crystal & system & functional & remark & quadrupole coupling C_Q of ¹⁷O [MHz] \\
\hline
low-density a-InGaZnO$_4$ (ρ = 5.24 g/cm³) & O atom (bonded to 2 Ga and 1 Zn; 3.53 Å from the defect) at interstitial H (charge -1; as a hydroxyl; nearest metals Ga at 2.3 Å, Zn at 2.6 Å, Ga at 2.7 Å, Ga at 3.0 Å and In at 3.6 Å) & HSE06 on r2SCAN geometries & such values missed their lab check; a learned potential made the glass; metals trap two of the electrons, and in HSE06 such forms are almost never as stable as charge +1 & 5.44 \\